Computed values

| compound | case | theory | remark | upper bound on log10(k∞/s⁻¹) at 200 °C | upper bound on log10(k∞/s⁻¹) at 300 °C | upper bound on log10(k∞/s⁻¹) at 400 °C |
|---|---|---|---|---|---|---|
| gas-phase reaction PdCp(allyl) → Pd(allyl) + Cp | - | a collision-limit estimate on CCSD(T)//PBE0-D3(BJ) | not checked against measurements | -17.7 | -11.0 | -6.3 |
| gas-phase reaction CoCl2(py) → CoCl2 + pyridine | py: pyridine | a collision-limit estimate on ωB97M-V//PBE0-D3(BJ) | not checked against measurements | 4.1 | 6.4 | 8.1 |